First-principles data

DFT (LDA) run on PuB12 (0 0 1) (Fm-3m, no. 225), 11.1 Å film (remark: doubtful: it includes the strain energy of another functional's geometry) finished: γ_surf = 4.18 J/m^2
DFT-PBEsol run on HfIrIn (P-62m), (10-10) surface, 22.1 Å film finished: γ_surf = 2.00 J/m^2
hybrid DFT (HSE06) run on CoPt2Ni3 (0 1 0) (Cm, no. 8), 5.3 Å film (remark: doubtful: it includes the strain energy of another functional's geometry) finished: γ_surf = 1.85 J/m^2
DFT (r2SCAN) run on Ba2Fe2OSe2F2 (I4/mmm), (100) surface, 4.1 Å film finished: γ_surf = 0.63 J/m^2
EAM (force field) run on Co5Pt6Cu (0 1 0) (Cmmm, no. 65), 11.4 Å film finished: γ_surf = 2.59 J/m^2
rMS-RPBEl run on La5RuSe4 (1 0 0) (I4/m, no. 87), 9.5 Å film (remark: doubtful: it includes the strain energy of another functional's geometry) finished: γ_surf = 0.72 J/m^2
SOGGA run on Mg3RhCu2In3 (10-10) (P-62m, no. 189), 6.6 Å film (remark: doubtful: it includes the strain energy of another functional's geometry) finished: γ_surf = 1.04 J/m^2
MS0 run on MgCd2Se3 (10-10) (P-3m1, no. 164), 10.3 Å film (remark: doubtful: this method may have relaxed the cell to another structure than the given one) finished: γ_surf = 0.61 J/m^2
DFT-PBEsol run on In3Al2NP4 (Cm), (010) surface, 5.9 Å film finished: γ_surf = 0.88 J/m^2
hybrid DFT (HSE06) run on BaSrCdAs2 (Cmc21), (010) surface, 8.7 Å film finished: γ_surf = 0.63 J/m^2
DFT-PBEsol run on ordered K0.2Na0.8I (1 1 0) (I4/mmm, no. 139), 9.8 Å film finished: γ_surf = 0.10 J/m^2
SCAN+rVV10 run on RbCrSe2 (R3m), (11-20) surface, 3.8 Å film (remark: doubtful: it includes the strain energy of another functional's geometry) finished: γ_surf = 0.42 J/m^2